DD-r2SCAN run on cuprite (Cu2O), zinc incorporated on the copper sublattice paired with zinc incorporated on the copper sublattice, lowest-energy structure taken separately for each charge (remark: the pair may not be bound; not checked against measurements) finished: charge-state +2 relaxation volume, Fermi level pinned to the valence band edge = 3.2 Å^3, relaxation volume at charge +2, Fermi level at the bottom of the conduction band = 9.9 Å^3, (dE_f/dε_∥)_min over orientations, (001) biaxial strain, tension positive, q = +2, EF = E_VBM = -20 meV/%, largest (most positive) strain derivative of the formation energy among defect orientations, (001) biaxial tension, charge state +2, Fermi level at the valence band maximum = 0 meV/%, strain derivative of the defect formation energy for uniaxial stress along [110] (tensile strain positive), charge state +2, EF at the VBM, minimum over defect orientations = -11 meV/%, max ∂E_form/∂ε for [110] uniaxial stress, tension positive, maximum taken over orientations, charge state q = +2, εF = VBM = 0 meV/%
PBEsol run on otherwise H-covered Si(111), band of the rock of SiH2 bonded to Cl and Si (mixed with the motion of the slab's own bonds; one mode per cell) at the reacting site after the step SiH2Cl2(g) → SiH2Cl* + Cl* (at two neighbouring top atoms (bare Si and bare Si)), 1.2 nm² cell (remark: not checked against measurements; the product may have lower forms) finished: infrared intensity I⊥ (per cell, field perpendicular to the surface plane) = 0.0 km/mol